NHN* → NH* + N* on Ru(0001) by RPBE//rev-vdW-DF2 -> Ea from the adsorbed reactant 0.76 eV
the reaction Ir(CH3NC(CH2)NCH3)* → Ir* + CH3NC(CH2)NCH3* on Si-terminated IrSi(011) (axes b < a < c) by rev-vdW-DF2 (remark: this method missed its lab check) -> Ea from the adsorbed reactant 1.20 eV